Computed values

- RbYGeSe3 (No. 11): r²SCAN+rVV10 shifted to the HSE06 gap refractive index (589 nm, 25° from c) 2.53, refractive index at 589 nm for light polarized at 45° to a 2.64, n (E ∥ b, λ = 589 nm) 3.93
- KYTiO4 (No. 57): r²SCAN shifted to the HSE06 gap a-axis refractive index at 589 nm 2.05, n (E ∥ b, λ = 589 nm) 2.00, refractive index along the c axis at 589 nm 1.97
- Cs2CaPaS4 (No. 10): r²SCAN+rVV10 shifted to the HSE06 gap index of refraction at 589 nm almost perpendicular to the ab-plane 2.17, n (E ∥ b, λ = 589 nm) 2.19, refractive index at 589 nm for light polarized at 5° to a 2.22
- Cs2MnVS4 (Fddd): r²SCAN+rVV10 shifted to the HSE06 gap a-axis refractive index at 589 nm 3.00, n (E ∥ b, λ = 589 nm) 2.10, refractive index along the c axis at 589 nm 2.08
- K2LiBe2F7 (No. 113): r²SCAN shifted to the HSE06 gap real part of the refractive index at 589 nm with the electric field perpendicular to c 1.34, refractive index along the c axis at 589 nm 1.35
- AgGaSnSe4 (No. 82): r²SCAN+rVV10 shifted to the HSE06 gap real part of the refractive index at 589 nm with the electric field perpendicular to c 3.17, refractive index along the c axis at 589 nm 3.22
- WMn2P12 (No. 15): r²SCAN shifted to the HSE06 gap refractive index (589 nm, 49° from c) 4.59, n (E ∥ b, λ = 589 nm) 4.82, refractive index at 589 nm for light polarized at 23° to a 4.91
- KVO3 (P21/m): r²SCAN shifted to the HSE06 gap refractive index at 589 nm for light polarized at 15° to a 1.70, refractive index (589 nm, 36° from c) 1.85, n (E ∥ b, λ = 589 nm) 1.92 [observed: KVO3 (Pbcm): refractive index = 1.901 (at 589 nm, greatest principal value)]
- K3HBrCl (No. 11): r²SCAN+rVV10 shifted to the HSE06 gap refractive index n for 589 nm light polarised normal to (001) 1.60, n (E ∥ b, λ = 589 nm) 1.60, a-axis refractive index at 589 nm 1.61
- C11H16BrClNOPt (P-1): r²SCAN+rVV10 shifted to the HSE06 gap RI at 589 nm (vibration direction 55° from b) 1.75, refractive index (589 nm, 18° from c) 1.86, refractive index at 589 nm for light polarized at 33° to a 1.92
- AlCrO3 (No. 148): r²SCAN+U shifted to the HSE06 gap real part of the refractive index at 589 nm with the electric field perpendicular to c 2.01, refractive index along the c axis at 589 nm 2.02
- Ba2TmAg5S6 (No. 12): r²SCAN shifted to the HSE06 gap n (E ∥ b, λ = 589 nm) 2.62, refractive index at 589 nm for light polarized at 28° to a 2.70, refractive index (589 nm, 33° from c) 2.73